HSE gives the (100) facet of NbRhNi intermetallic (Amm2, no. 38) (17.3 Å film) (remark: doubtful: it includes the strain energy of another functional's geometry) an E_surf of 2.47 J/m^2.
r²SCAN predicts that the (100) surface of SrMgZnGa2 (I-4m2) (8.7 Å film) has a work function Φ of 3.52 eV.